DFT results

Q: What does r2SCAN meta-GGA give for KNbO3 (space group Pm-3m) (remark: doubtful: two programs disagree under PBEsol)?
A: The 193 nm extinction coefficient is 0.272.